Within r2SCAN on r2SCAN+rVV10 geometries, a surface O atom (bonded to 3 Cu, and to Hf of the adsorbate; 0.3 Å above the adsorbate-free surface's top heavy atom; one of 2 alike) beside the adsorbed product of the step HfCl4 → HfCl3* + Cl* on clean Cu2O(111) slab (coverage 0.81 per nm²) (remark: another termination may be more stable; the surface is metastable, as it has a lower form; the product may have lower forms) is found to have a Bader charge of O (ground state) of -1.15 e and a range of the initial-state O 1s shifts over the like atoms (highest less lowest) of 0.21 eV.
Within r2SCAN-D4//ωB97X-D3(BJ), the gas-phase dissociative electron attachment e⁻ + Zr(MeCp) → Zr⁻ + MeCp (remark: not checked against measurements; a ground state's spin is unsure; an atom's spin-orbit lowering may be too small) is found to have a thermochemical threshold energy at 0 K of 3.52 eV.
A substitutional silver impurity at the gallium site in zincblende GaAs (charge -2) was studied in r2SCAN meta-GGA, where its on-site force constant of Ag (in any direction) equals 6.1 eV/Å².
Within HSE06 ΔSCF on r2SCAN+rVV10 geometries, a surface Zn atom (bonded to 4 O; 1.6 Å below the adsorbate-free surface's top heavy atom) beside reacted Ta(NMe2)5 (split into C8H24N4Ta (on Ga and O) and C2H6N (on Ga)) on clean amorphous InGaZnO4 (coverage 0.86 per nm²) (remark: its lab check passed, but had no case like this; one small patch, and a learned potential made the glass; its calibration, in a metal, may not carry over; other products may be lower) is found to have a core-level Zn 2p3/2 binding energy (from the vacuum level of the adsorbate-free surface, calibrated to one measured line) of 1027.18 eV.
Within HSE06 hybrid DFT, S_Zr in free-standing monolayer 1T-ZrS2 (remark: not checked against measurements) is found to have a formation energy when neutral (from α-S and hcp Zr) of 7.02 eV, a formation energy when neutral (Zr-rich) of 9.66 eV and a formation energy when neutral (S-rich) of 1.72 eV.
A substitutional phosphorus impurity at the nitrogen site in beta-Si3N4 (space group P63/m) (charge 0, on the N site with 3 Si at 1.73 to 1.74 Å, atom: N with 3 Si at 1.75 Å, 4.8 Å from the defect) was studied in PBEsol ΔSCF on r2SCAN geometries (remark: such values missed their lab check), where its core-level N 1s binding-energy shift (relative to the same site in the perfect crystal) equals 0.19 eV and its core-level N 1s binding-energy shift (relative to the mean over N's sites in the perfect crystal) equals 0.28 eV.
Within transition-state theory on optB88-vdW//r2SCAN+rVV10, the reaction Mo(MeCp)(CO)2(NO) → O* + C8H7MoNO2* (Mo(MeCp)(CO)2(NO) = dicarbonyl(methylcyclopentadienyl)(nitrosyl)molybdenum) at a full inhibitor layer of bis(dimethylamino)dimethylsilane (bound by SiMe2(NMe2)2 → SiC6H17N2* + ½ H2; 2.0 per nm²), less one molecule per cell, on clean Mo(110) (1.54 nm² cell, gas at 10 Pa) (remark: not checked against measurements; from a constrained structure, not a true saddle; with estimated vibrations) is found to have a log10 of the net rate per site in s⁻¹, ignoring competing reactions (150 °C) of 4.2, a log10 of the net rate per site in s⁻¹, ignoring competing reactions (250 °C) of 4.2 and a log10 of the net rate per site in s⁻¹, ignoring competing reactions (350 °C) of 4.1.
An O atom (bonded to 2 In and 2 Zn; 3.78 Å from the defect) at an O vacancy (charge +2; the missing O was bonded to 3 In; nearest metals In at 2.5 Å, In at 2.5 Å, In at 2.5 Å, In at 3.3 Å and Zn at 3.4 Å) in amorphous oxide with a metal composition of In:Ga:Zn = 2:1:2 was studied in LAK on r2SCAN geometries (remark: such values missed their lab check; a learned potential made the glass; includes a lasting rearrangement of the glass), where its quadrupole coupling C_Q of ¹⁷O equals 3.91 MHz.
wurtzite GaN with Ca on 16.7% of the cation sites and Si on 16.7% of the cation sites ((0001) film at -2% biaxial strain, one quasi-random Ga32Ca8Si8N48 cell) was studied in r2SCAN+rVV10 (remark: not checked against measurements), where its lattice constant a equals 3.169 Å and its lattice constant c equals 5.276 Å.
Within HSE06 hybrid DFT, Cu on Ti's site in tetragonal SrTiO3 (space group I4/mcm) (charge -2, spin 1/2, about C1 symmetry, nucleus: Ti with 6 O at 1.86 to 2.06 Å, 3.84 Å from the atom with the most spin, mean of 2 alike) (remark: not checked against measurements; some of the distortion may be the host's own) is found to have a quadrupole coupling eQVzz/h of ⁴⁷Ti of 7.77 MHz and a field-gradient asymmetry η of 0.86.
BH3* + Cl* → BH2* + HCl* on Ni(111) was studied in RPBE//rev-vdW-DF2 (remark: not checked against measurements), where its reaction energy (each species adsorbed separately) equals 1.33 eV.
Within scalar-relativistic r2SCAN, a neutral Nb atom interacting with a neutral Rh atom in vacuum (lowest electronic state found, the interaction energy over the bare nuclei's repulsion) (remark: not checked against measurements) is found to have a screening function (0.3 Å apart) of 0.123, a screening function (0.35 Å apart) of 0.0982, a screening function (0.4 Å apart) of 0.0787, a screening function (0.45 Å apart) of 0.0623, a screening function (0.5 Å apart) of 0.0502 and a screening function (0.6 Å apart) of 0.0342.
Within optB88-vdW on rev-vdW-DF2 geometries, an ordered monolayer of the phosphonic acid C18H39O3P (R-PO(OH)2 → RPO3* + H2, R = octadecyl) on clean W(110) (remark: this kind of calculation missed its lab check) is found to have a packing density with the lowest energy per molecule (out of 3.54, 4.04 and 4.72) of 4.72 molecules/nm².
Within r2SCAN meta-GGA, an O atom (bonded to 1 In and 3 Zn; 3.95 Å from the defect) at interstitial H (charge +1; as a hydroxyl; nearest metals Zn at 2.5 Å, Zn at 2.5 Å, Zn at 2.5 Å, Zn at 2.6 Å and Zn at 2.7 Å) in amorphous oxide of In and Zn in the atomic ratio 1:5 (remark: not checked against measurements; a learned potential made the glass; without the cell's charged background, about 0.2 eV higher per unit of positive charge; with the core hole its sign may differ) is found to have an initial-state O 1s binding-energy shift (relative to its element's mean in the defect-free film) of 0.54 eV and an initial-state O 1s binding-energy shift (relative to the same atom without the defect) of 0.09 eV.
RuO(acac)(ad) → Ru(acac)(ad) + O(ad) on ruthenium (0001) (acac: acetylacetonate) was studied in r2SCAN+rVV10//rev-vdW-DF2 (remark: the same calculation in rev-vdW-DF2 missed its lab check), where its activation barrier from the adsorbed reactant equals 0.63 eV.
Within LC-ωPBE-D3(BJ)/SMD//B3LYP-D4, Hf–O bond cleavage in Hf(OH)3-OHf(OH)3 (a cluster model of HfO2) by HF2⁻ in aqueous solution (1 further explicit water, etchant at 1 mol/L, a path on which the metal first binds the new group) (remark: this method missed its lab check; the metal has fewer neighbors than in many solids, so may react far more easily than its film; the metal may hold too few waters; with so few waters the separated reactants lie too high, so the etchant seems too reactive; ωB97M-V's barriers on metals are below measured ones; forms with a further bridge, which can be much lower, were left out) is found to have a Gibbs energy barrier at 25 °C (largest rise from the reactants or any minimum reached first) of 62.2 kJ/mol and a log10 of the Eyring rate per bond in s⁻¹ (25 °C, 1 mol/L of etchant) of 1.9.